{"formula": "GaN", "case": "defect pair of manganese incorporated on the gallium sublattice and the nitrogen self-interstitial, charge +1, spin 2, about Cs symmetry, nucleus: Ga with 4 N at 1.89 to 1.91 Å, 3.54 Å from the atom with the most spin", "xc": "DD-PBE0 on HSE06 geometries", "remark": "a state with opposed spins is lower; not HSE06's ground state; the isotropic part lacks core polarization", "isotropic ⁶⁹Ga hyperfine coupling a [MHz]": -12.5, "axial ⁶⁹Ga hyperfine coupling b (A∥ = a + 2b) [MHz]": -1.08}